DFT results

We ran DFT (PBEsol) on PdSrBr6 (R-3) and found that its elastic constant C33 is 41.31 GPa, its elastic constant C44 is 10.45 GPa, its Poisson's ratio (Hill average) is 0.366, its longitudinal speed of sound in a polycrystal is 2.781 km/s, its transverse speed of sound in a polycrystal is 1.278 km/s and its elastic Debye temperature is 139.2 K.

When Ti3SSe5 (P3m1) is calculated with rVV10, the elastic constant C33 is 43.95 GPa, the elastic constant C44 is 13.07 GPa and the Poisson's ratio (Hill average) is 0.251.

When ordered TiZnIn0.5Ga0.5 (P-6m2) is calculated with DFT (PBEsol), the elastic constant C33 is 197.5 GPa, the elastic constant C44 is 82.05 GPa, the Drude plasma energy (mean over directions) is 1.720 eV, the Drude plasma energy (in the basal plane) is 1.603 eV, the Drude plasma energy (along c) is 1.933 eV and the resistivity times mean free path, ρλ (mean over directions) is 54.03 10⁻¹⁶ Ω m².

When Mo2BSn (P63/mmc) is calculated with DFT (PBEsol), the elastic constant C33 is 312.2 GPa, the elastic constant C44 is 117.3 GPa, the Poisson's ratio (Hill average) is 0.291, the longitudinal speed of sound in a polycrystal is 5.835 km/s, the transverse speed of sound in a polycrystal is 3.170 km/s and the elastic Debye temperature is 429.6 K.

When K4Na2AsSb (P-6m2) is calculated with DFT (PBEsol), the elastic constant C33 is 29.00 GPa, the elastic constant C44 is 8.67 GPa, the Poisson's ratio (Hill average) is 0.238, the longitudinal speed of sound in a polycrystal is 3.503 km/s, the transverse speed of sound in a polycrystal is 2.055 km/s and the elastic Debye temperature is 208.8 K.

When ZnCaAsF (P4/nmm) is calculated with DFT (PBEsol), the elastic constant C33 is 91.52 GPa, the elastic constant C44 is 29.54 GPa and the longitudinal speed of sound in a polycrystal is 4.740 km/s.

When GaHf4PC2 (P-6m2) is calculated with DFT (PBEsol), the elastic constant C33 is 288.3 GPa, the elastic constant C44 is 127.9 GPa, the Poisson's ratio (Hill average) is 0.223, the longitudinal speed of sound in a polycrystal is 5.274 km/s, the transverse speed of sound in a polycrystal is 3.151 km/s and the elastic Debye temperature is 417.6 K.

We ran HSE06 hybrid DFT on Sr2RhAg (P4/mmm) and found that its elastic constant C33 is 55.70 GPa, its elastic constant C44 is 19.72 GPa, its Poisson's ratio (Hill average) is 0.322, its longitudinal speed of sound in a polycrystal is 3.127 km/s, its transverse speed of sound in a polycrystal is 1.602 km/s and its elastic Debye temperature is 178.6 K.

When ZrHfCSe (P-6m2) is calculated with DFT (PBEsol), the elastic constant C33 is 319.6 GPa, the elastic constant C44 is 144.2 GPa, the Poisson's ratio (Hill average) is 0.215, the longitudinal speed of sound in a polycrystal is 5.872 km/s, the transverse speed of sound in a polycrystal is 3.538 km/s and the elastic Debye temperature is 465.0 K.

We ran DFT (PBEsol) on MgSeO4 (I-4) and found that its elastic constant C33 is 17.18 GPa, its elastic constant C44 is 5.93 GPa, its Poisson's ratio (Hill average) is 0.272, its longitudinal speed of sound in a polycrystal is 2.938 km/s, its transverse speed of sound in a polycrystal is 1.644 km/s and its elastic Debye temperature is 205.0 K.

We ran HSE06 hybrid DFT on ZnAgBa4 (P4/mmm) and found that its elastic constant C33 is 27.60 GPa, its elastic constant C44 is 7.87 GPa, its Poisson's ratio (Hill average) is 0.228, its longitudinal speed of sound in a polycrystal is 2.499 km/s, its transverse speed of sound in a polycrystal is 1.484 km/s and its elastic Debye temperature is 137.7 K.

We ran HSE06 hybrid DFT on Al2Pt2LaIn (P-3m1) and found that its elastic constant C33 is 124.6 GPa, its elastic constant C44 is 38.92 GPa, its Poisson's ratio (Hill average) is 0.332, its longitudinal speed of sound in a polycrystal is 4.119 km/s, its transverse speed of sound in a polycrystal is 2.066 km/s and its elastic Debye temperature is 253.4 K.

We ran DFT (PBEsol) on Mg2Y3In (P-3m1) and found that its elastic constant C33 is 120.0 GPa, its elastic constant C44 is 25.71 GPa, its Drude plasma energy (mean over directions) is 2.589 eV, its Drude plasma energy (in the basal plane) is 2.625 eV, its Drude plasma energy (along c) is 2.515 eV and its resistivity times mean free path, ρλ (mean over directions) is 21.32 10⁻¹⁶ Ω m².

We ran DFT (PBEsol) on Rb2AsCl5 (I4mm) and found that its elastic constant C33 is 19.55 GPa, its elastic constant C44 is 7.83 GPa, its Poisson's ratio (Hill average) is 0.257, its longitudinal speed of sound in a polycrystal is 2.704 km/s, its transverse speed of sound in a polycrystal is 1.545 km/s and its elastic Debye temperature is 163.5 K.

When GaZr2Mg (P4/mmm) is calculated with HSE06 hybrid DFT, the elastic constant C33 is 120.8 GPa, the elastic constant C44 is 82.33 GPa, the Poisson's ratio (Hill average) is 0.293, the longitudinal speed of sound in a polycrystal is 5.085 km/s, the transverse speed of sound in a polycrystal is 2.751 km/s and the elastic Debye temperature is 337.0 K.

We ran DFT (PBEsol) on TaSiAs (P4/nmm) and found that its elastic constant C33 is 353.6 GPa, its elastic constant C44 is 98.39 GPa, its Poisson's ratio (Hill average) is 0.239, its longitudinal speed of sound in a polycrystal is 5.694 km/s, its transverse speed of sound in a polycrystal is 3.336 km/s and its elastic Debye temperature is 438.4 K.

We ran DFT (PBEsol) on CaCu4P2 (R-3m) and found that its elastic constant C33 is 148.9 GPa, its elastic constant C44 is 36.23 GPa, its Poisson's ratio (Hill average) is 0.346, its longitudinal speed of sound in a polycrystal is 5.095 km/s, its transverse speed of sound in a polycrystal is 2.470 km/s and its elastic Debye temperature is 340.1 K.

We ran DFT (PBEsol) on GaPd2AgSr (I-4m2) and found that its elastic constant C33 is 126.2 GPa, its elastic constant C44 is 18.28 GPa, its Drude plasma energy (mean over directions) is 4.111 eV, its Drude plasma energy (in the basal plane) is 4.716 eV, its resistivity times mean free path, ρλ (mean over directions) is 18.06 10⁻¹⁶ Ω m² and its resistivity times mean free path, ρλ (in the basal plane) is 14.14 10⁻¹⁶ Ω m².

We ran DFT (PBEsol) on WMoPtAl9 (P312) and found that its elastic constant C33 is 286.0 GPa, its elastic constant C44 is 95.90 GPa, its Poisson's ratio (Hill average) is 0.308, its longitudinal speed of sound in a polycrystal is 5.870 km/s, its transverse speed of sound in a polycrystal is 3.094 km/s and its elastic Debye temperature is 417.2 K.

We ran DFT (PBEsol) on NiZrGe (P63mc) and found that its elastic constant C33 is 233.0 GPa, its elastic constant C44 is 105.8 GPa, its Drude plasma energy (mean over directions) is 1.905 eV, its Drude plasma energy (in the basal plane) is 2.084 eV, its Drude plasma energy (along c) is 1.483 eV and its resistivity times mean free path, ρλ (mean over directions) is 44.53 10⁻¹⁶ Ω m².

When GaCuTa4 (I422) is calculated with DFT (PBEsol), the elastic constant C33 is 362.8 GPa, the elastic constant C44 is 127.4 GPa, the Drude plasma energy (mean over directions) is 3.110 eV, the Drude plasma energy (in the basal plane) is 2.755 eV, the Drude plasma energy (along c) is 3.721 eV and the resistivity times mean free path, ρλ (mean over directions) is 16.80 10⁻¹⁶ Ω m².

We ran vdW-DF2 on AcSBr (P4/nmm) and found that its elastic constant C33 is 77.90 GPa, its elastic constant C44 is 7.56 GPa, its Poisson's ratio (Hill average) is 0.360, its longitudinal speed of sound in a polycrystal is 3.367 km/s, its transverse speed of sound in a polycrystal is 1.573 km/s and its elastic Debye temperature is 162.2 K.

We ran DFT (PBEsol) on Al6CuBa (P4/mmm) and found that its elastic constant C33 is 143.2 GPa, its elastic constant C44 is 46.68 GPa, its Poisson's ratio (Hill average) is 0.231, its longitudinal speed of sound in a polycrystal is 5.802 km/s, its transverse speed of sound in a polycrystal is 3.433 km/s and its elastic Debye temperature is 417.6 K.

When Cu2YSi (P63/mmc) is calculated with DFT (PBEsol), the elastic constant C33 is 121.8 GPa, the elastic constant C44 is 60.57 GPa, the Poisson's ratio (Hill average) is 0.277, the longitudinal speed of sound in a polycrystal is 5.432 km/s, the transverse speed of sound in a polycrystal is 3.017 km/s and the elastic Debye temperature is 396.1 K.

When Ag3Pt2 (R-3m) is calculated with DFT (PBEsol), the elastic constant C33 is 267.8 GPa, the elastic constant C44 is 35.50 GPa, the Poisson's ratio (Hill average) is 0.355, the longitudinal speed of sound in a polycrystal is 4.152 km/s, the transverse speed of sound in a polycrystal is 1.969 km/s and the elastic Debye temperature is 263.0 K.

When In3Rh2Zr3 (P-62m) is calculated with DFT (PBEsol), the elastic constant C33 is 182.2 GPa, the elastic constant C44 is 70.98 GPa, the Poisson's ratio (Hill average) is 0.297, the longitudinal speed of sound in a polycrystal is 4.931 km/s, the transverse speed of sound in a polycrystal is 2.649 km/s and the elastic Debye temperature is 327.0 K.

We ran r2SCAN meta-GGA on ordered CaAg4Zn0.5Hg0.5 (P-6m2) and found that its elastic constant C33 is 134.2 GPa, its elastic constant C44 is 24.11 GPa, its Poisson's ratio (Hill average) is 0.333, its longitudinal speed of sound in a polycrystal is 3.708 km/s, its transverse speed of sound in a polycrystal is 1.855 km/s and its elastic Debye temperature is 225.1 K.

We ran HSE06 hybrid DFT on Zr2MoC3 (P3m1) and found that its elastic constant C33 is 297.8 GPa, its elastic constant C44 is 34.80 GPa, its Poisson's ratio (Hill average) is 0.381, its longitudinal speed of sound in a polycrystal is 6.507 km/s, its transverse speed of sound in a polycrystal is 2.856 km/s and its elastic Debye temperature is 390.2 K.

When AgNaF2 (P63/mmc) is calculated with vdW-DF, the elastic constant C33 is 87.22 GPa, the elastic constant C44 is 17.80 GPa, the Poisson's ratio (Hill average) is 0.331, the longitudinal speed of sound in a polycrystal is 3.867 km/s, the transverse speed of sound in a polycrystal is 1.943 km/s and the elastic Debye temperature is 263.6 K.

When CuNiY2C (P4/mmm) is calculated with HSE06 hybrid DFT, the elastic constant C33 is 237.0 GPa, the elastic constant C44 is 34.47 GPa, the Poisson's ratio (Hill average) is 0.301, the longitudinal speed of sound in a polycrystal is 5.396 km/s, the transverse speed of sound in a polycrystal is 2.880 km/s and the elastic Debye temperature is 367.5 K.

When MoHf4 (R-3m) is calculated with DFT (PBEsol), the elastic constant C33 is 243.3 GPa, the elastic constant C44 is 39.75 GPa, the Drude plasma energy (mean over directions) is 3.736 eV, the Drude plasma energy (in the basal plane) is 3.632 eV, the Drude plasma energy (along c) is 3.935 eV and the resistivity times mean free path, ρλ (mean over directions) is 14.11 10⁻¹⁶ Ω m².

We ran rVV10 on CuNiS2 (P-4m2) and found that its elastic constant C33 is 41.69 GPa, its elastic constant C44 is 6.06 GPa, its highest zone-centre vibration of the computed cell is 286.4 cm⁻¹ and its Poisson's ratio (Hill average) is 0.339.